Calculated properties

| Compound | Symmetry | System | Theory | Result |
|---|---|---|---|---|
| Nb3VO8 | P-4m2 | wavelength: 633, thickness: 10 | r²SCAN | reflectance difference between polarizations at 633 nm 28 points; spectrally averaged (400–700 nm) volume-normalised absorption of a small nanosphere in water 16.4 μm² per μm³; spectrally averaged (700–1350 nm) volume-normalised absorption of a small nanosphere in water 14.5 μm² per μm³; imaginary part of the interband dielectric function averaged over 800–2500 nm 11.2 |
| In4S5 | R-3m | - | r2SCAN+rVV10 | reflectance difference between polarizations at 633 nm 42 points; color coordinate difference a* − b* 24 |
| Bi2Hg4TaO4F4 | P-1 | wavelength: 633, thickness: 10 | r2SCAN+rVV10 | reflectance difference between polarizations at 633 nm 76 points |
| SrNb3O8 | Amm2 | - | r²SCAN | reflectance difference between polarizations at 633 nm 10 points; imaginary part of the interband dielectric function averaged over 800–2500 nm 2.5; spectrally averaged (700–1350 nm) volume-normalised absorption of a small nanosphere in water 21.2 μm² per μm³; spectrally averaged (400–700 nm) volume-normalised absorption of a small nanosphere in water 1.8 μm² per μm³ |
| NaW3O8 | Amm2 | - | r²SCAN | reflectance difference between polarizations at 633 nm 19 points; imaginary part of the interband dielectric function averaged over 800–2500 nm 7.1; spectrally averaged (700–1350 nm) volume-normalised absorption of a small nanosphere in water 5.5 μm² per μm³; spectrally averaged (400–700 nm) volume-normalised absorption of a small nanosphere in water 50.9 μm² per μm³ |
| Nd3ON2 | Immm | - | r²SCAN | reflectance difference between polarizations at 633 nm 10 points; imaginary part of the interband dielectric function averaged over 800–2500 nm 1.3; spectrally averaged (700–1350 nm) volume-normalised absorption of a small nanosphere in water 39.7 μm² per μm³; spectrally averaged (400–700 nm) volume-normalised absorption of a small nanosphere in water 9.4 μm² per μm³ |
| Ca3Sc4O8 | R-3m | - | r²SCAN | reflectance difference between polarizations at 633 nm 17 points; imaginary part of the interband dielectric function averaged over 800–2500 nm 3.0; spectrally averaged (700–1350 nm) volume-normalised absorption of a small nanosphere in water 45.8 μm² per μm³; spectrally averaged (400–700 nm) volume-normalised absorption of a small nanosphere in water 6.1 μm² per μm³ |
| Bi4In8Ga4O21 | Cm | wavelength: 633, thickness: 10 | r²SCAN | reflectance difference between polarizations at 633 nm 10 points; spectrally averaged (400–700 nm) volume-normalised absorption of a small nanosphere in water 14.0 μm² per μm³; spectrally averaged (700–1350 nm) volume-normalised absorption of a small nanosphere in water 30.0 μm² per μm³; imaginary part of the interband dielectric function averaged over 800–2500 nm 1.0 |
| BaSnS | P4/nmm | - | r2SCAN+rVV10 | reflectance difference between polarizations at 633 nm 36 points; imaginary part of the interband dielectric function averaged over 800–2500 nm 9.7; spectrally averaged (700–1350 nm) volume-normalised absorption of a small nanosphere in water 5.8 μm² per μm³; spectrally averaged (400–700 nm) volume-normalised absorption of a small nanosphere in water 44.2 μm² per μm³ |
| cubic perovskite SrNbO3 | - | - | r²SCAN | reflectance difference between polarizations at 633 nm 0 points |
| Sr3La4C14 | Immm | - | r²SCAN | reflectance difference between polarizations at 633 nm 33 points; imaginary part of the interband dielectric function averaged over 800–2500 nm 2.3; spectrally averaged (700–1350 nm) volume-normalised absorption of a small nanosphere in water 43.1 μm² per μm³; spectrally averaged (400–700 nm) volume-normalised absorption of a small nanosphere in water 15.6 μm² per μm³ |
| Bi2Hg3TaF12 | P-1 | - | r2SCAN+rVV10 | reflectance difference between polarizations at 633 nm 80 points |